Computed values

α-cristobalite SiO2(101) with 4.9 single silanols per nm², band of the Si-O stretch of OH bonded to Si (mixed with the bend of OH bonded to Si; motion of the slab's own bonds; the lower in wavenumber of 2 such; 2 modes per cell) at the reacting site before the step O-H* + Ir(MeCp)(chd) → O-Ir(chd)* + MeCpH (chd = 1,3-cyclohexadiene), 1.6 nm² cell by PBEsol (remark: not checked against measurements; rough, from few k-points) → per-cell infrared absorption intensity summed over x and y in the surface plane 320 km/mol